Computed values

| formula | space group | system | theory | result |
|---|---|---|---|---|
| rocksalt strontium telluride | Fm-3m | +1.2% equibiaxial strain in (110) | SevenNet-0 (machine-learned potential) | energy relative to the unstrained cell 1.577 meV/atom; mean in-plane stress, positive in tension 0.545 GPa |
| TiNbMoC2 | R3m | - | r²SCAN | volume 12.2 Å³ per atom |